Calculated properties

| formula | case | method | remark | final-state energy, EFS, with the bare neutral dangling bond and HF in the gas phase as the energy zero [eV] |
|---|---|---|---|---|
| Si₀.₅Ge₀.₅(001)/SiO₂ interface with Si₀.₅Ge₀.₅ pseudomorphically strained to Si | Si dangling bond (backed by two Si and one Ge, a centre of the Pb family) near the interface, 0.9 Å into the Si0.5Ge0.5 from interface 1, total charge 0, reaction: Si• + HF → Si-F + H | hybrid DFT (HSE06) | one path at one site in one model; the released atom ends up bonded, not free; an end point may not be fully relaxed; the path dips below its end; not checked against measurements | -0.09 |